| compound | symmetry | method | bulk modulus [GPa] |
|---|---|---|---|
| Hf₃Zr₃CoAlIn | P-6 | MACE-MPA-0 (machine-learned potential) | 108 |
| Sc₈Cd₃Ag | C2/m | MACE-MPA-0 (machine-learned potential) | 52 |